DFT results

Task: estimate the r2SCAN+rVV10 result for CsTaVS5 (space group P-1).
Answer: hole mass (at 11° from c) 5.4 m_e and hole mass (at 13° from a) 22 m_e

Q: What does r2SCAN+rVV10 give for Rb2MoO2S2 (space group C2/c)?
A: The hole mass (along c) is 1.2 m_e and the hole mass (along b) is 1.3 m_e.

Task: estimate the r2SCAN+rVV10 result for C9H16O3 (space group P2_1).
Answer: hole mass (along b) 7.4 m_e

Q: What does r2SCAN+U+rVV10 give for CsSrVI6 (space group C2)?
A: The hole mass (at 13° from a) is 2.6 m_e, the hole mass (at 13° from the normal to the ab plane) is 8.1 m_e and the hole mass (along b) is 9.2 m_e.